Calculated properties

Within DSH, ScGaAlN3 (space group P3m1, no. 156) (ε_biax = -1.5% in the (0001) plane) is found to have a computed bandgap of 2.78 eV.
Within HSE06 hybrid DFT, EuMg6In2 (space group P4/mmm, no. 123) is found to have a computed bandgap of 0.00 eV.